## CoSi2 in Fm-3m, free-standing 1.24 nm thick (100) film, 9 atomic layers, both faces Si-terminated, with 7.1 O atoms/nm² adsorbed in an ordered layer on the top face, 300 K, current along [001]
RPBE on rescaled r2SCAN geometries results
remark: not checked against measurements
ballistic conductance per width (Fermi level shifted by -0.2 eV): 10.0 G₀/nm
ballistic conductance per width (Fermi level shifted by -0.1 eV): 9.38 G₀/nm
ballistic conductance per width (Fermi level shifted by +0.1 eV): 8.52 G₀/nm
ballistic conductance per width (Fermi level shifted by +0.2 eV): 8.23 G₀/nm